Simulation summary

crystal; symmetry; functional; result
K4P4SiSr2; Cc; r2SCAN+rVV10; "potassium 3p occupation number per atom 6.0; DOS-weighted average of E − E_VBM over occupied K 3p states -14.34 eV; silicon 3p occupation number per atom 2.5; phosphorus 3p occupation number per atom 4.6; DOS-weighted average of E − E_VBM over occupied P 3p states -1.17 eV"
YAl3Cl12 (yttrium aluminum chloride); P3_112; r2SCAN+rVV10; "yttrium 4d occupation number per atom 1.6; aluminum 3p occupation number per atom 1.4; chlorine 3p occupation number per atom 5.4; DOS-weighted average of E − E_VBM over occupied Cl 3p states -1.83 eV"